r2SCAN+U gives BiCrTeO6 in P-31c a valence-band separation Ev1 − Ev2 within the VBM spin channel of 0.00 eV.
r2SCAN+U gives Tl2MnF4 in I4/mmm a valence-band separation Ev1 − Ev2 within the VBM spin channel of 0.16 eV.
r2SCAN+U predicts that Na9Co2O7 in Pca2_1 has a valence-band separation Ev1 − Ev2 within the VBM spin channel of 0.00 eV.
r2SCAN+U predicts that Ca3Fe2W2O12 in R3m has a valence-band separation Ev1 − Ev2 within the VBM spin channel of 0.04 eV.